First-principles data

According to LDA, CsH$_4$Pd$_2$Rb$_3$ in Amm2 has an E$_{mix}$ (ref. Cs$_2$PdH$_2$ and Rb$_2$PdH$_2$, both I4/mmm) of 5.601 meV per atom.